DFT results

| compound | space group | system | method | avg. NN distance rNN [angstrom] | shortest C nearest-neighbour distance [angstrom] | distance from carbon to the furthest atom in its first coordination sphere [angstrom] |
|---|---|---|---|---|---|---|
| Zr₂Ti₂MoC₄ | Cm | -4.5% biaxial strain in the (001) plane, other dimensions held | DFT (r2SCAN) | 2.089 | 2.044 | 2.304 |